Calculated properties

Hf1 Ni1 Si1 in R-3m was studied in HSE06, where its calculated smallest direct gap equals 0.446 eV and its hole mass (harmonic mean over directions) equals 0.893 m_e.

Neutral carbon at an interstitial site in Au1 Cu2 Pd5 in I4/mmm (32 atoms per supercell) was studied in r2SCAN, where its density of states within about 0.4 eV of the Fermi level equals 0.706 states/eV per atom.

A neutral missing oxygen atom in Ba1 Li2 O4 Ti1 in I-42m (32 atoms per supercell) was studied in HSE06, where its calculated widest gap near the Fermi level equals 3.380 eV and its calculated gap between filled and empty levels equals 2.486 eV.

La1 Mo1 O4 in I4₁/amd was studied in r²SCAN+rVV10, where its largest spin moment on one atom equals 0.506 μB.

Hg substituting for In in MgAg2InF7 in Imma (1 in 4) was studied in PBEsol, where its net spin moment of the cell equals 1 μB and its largest spin moment on one atom equals 0.261 μB.

Hf1 N7 Ti4 Zr2 in R3m was studied in PET-MAD-S 1.6 (machine-learned potential), where its bulk modulus equals 231 GPa.

Within PBEsol, copper at the cobalt position in Co2 Ge1 Zn1 in P4/mmm (1 in every 16 substituted) is found to have a spin polarisation near the Fermi level of 1.02 %, a net spin moment of the cell of 0.199 μB and a largest spin moment on one atom of 0.306 μB.

Within GAM, H1 La1 S2 in P2₁/m (remark: doubtful: the cell is unstable against strain in DFT) is found to have a shear modulus (Hill average) of 13.68 GPa, a Young's modulus (Hill average) of 36.89 GPa, a Poisson's ratio (Hill average) of 0.348, a longitudinal speed of sound in a polycrystal of 4.010 km/s, a transverse speed of sound in a polycrystal of 1.934 km/s and an elastic Debye temperature of 227.1 K.

A neutral Zr-on-Ir antisite in CaZrIr2 in P4/mmm (32-atom cell) was studied in MVS, where its density of states within about 0.4 eV of the Fermi level equals 0.431 states/eV per atom.

Indium at the scandium position in N4 Sc4 Zr1 in I4/m (1 in every 16 substituted) was studied in r2SCAN, where its lattice constant a equals 7.202 Å, its lattice constant c equals 4.510 Å, its mean distance from the doped site to its 5 nearest neighbours equals 2.377 Å and its change in volume per atom equals 0.491 %.

Fe substituting for Ca in cubic CaSiO3 perovskite in Pm-3m (1 in 8) was studied in PBEsol+SOC (remark: doubtful: the cell's symmetry or starting geometry may have kept it from a lower structure), where its calculated widest gap near the Fermi level equals 1.562 eV and its calculated gap between filled and empty levels equals 0.000 eV.

Within TM, As2 Ga5 N2 Sb1 in R3m (remark: doubtful: it includes the strain energy of another functional's geometry) is found to have a formation energy of 0.00 eV/atom.

Within r²SCAN+rVV10, a (100)-oriented Ca1 In2 Pd4 surface in P4₂/mnm (3.9-Å-thick slab) (remark: doubtful) is found to have a density of states within about 0.2 eV of the Fermi level of 0.414 states/eV per atom.

Within sX-LDA, neutral helium at an interstitial site in Cl2 I1 Rb1 Sn1 in P-1 (30 atoms per supercell) is found to have a calculated widest gap near the Fermi level of 2.379 eV and a calculated gap between filled and empty levels of 2.379 eV.

A neutral silicon antisite on the iron site in Ca1 Fe1 Ni1 Si2 in I-4m2 (45 atoms per supercell) was studied in PBEsol, where its density of states within about 0.4 eV of the Fermi level equals 0.570 states/eV per atom.

Within r2SCAN, a neutral missing tellurium atom (next to 3 Pb and 3 Sr) in Pb2 Sr1 Te3 in P-3m1 (24-atom cell, μi = μi(pure element)) is found to have a formation energy of 3.21 eV.

Mo3 Nb1 V1 in Cmcm was studied in r²SCAN+rVV10, where its density of states within about 0.2 eV of the Fermi level equals 0.530 states/eV per atom.

Rhodium at the platinum position (site 2 of 2) in Pt4 S10 Sn1 in P-1 (1 in every 8 substituted) was studied in r2SCAN (remark: doubtful: it includes the strain energy of another functional's geometry), where its substitution energy equals 0.43 eV.

Within WC, Pt9 Ti2 Zr1 in P-3m1 is found to have a density of states within about 0.4 eV of the Fermi level of 0.621 states/eV per atom.

Within HSE06, C3 Si7 in I-4m2 is found to have a density of states within about 0.4 eV of the Fermi level of 0.065 states/eV per atom.

Within r2SCAN, Sc2SbTe in R3m is found to have a lattice constant a of 4.091 Å, a lattice constant c of 21.41 Å, a density of 5.445 g/cm³, a mean distance to the nearest neighbour of 2.915 Å and a shortest distance between two atoms of 2.865 Å.

a (11-20)-oriented B1 Ga3 In1 P5 surface in R3m (3.8-Å-thick slab) was studied in PBEsol, where its electron affinity equals 3.90 eV.

Cobalt at the silicon position (site 5 of 13) in Si13 Sn3 in Cm (1 in every 26 substituted) was studied in r2SCAN (remark: doubtful), where its substitution energy equals 1.61 eV.

The (001) surface of In2SnO5 in Cmcm (15.7 Å film) was studied in r2SCAN, where its electron affinity equals 5.04 eV.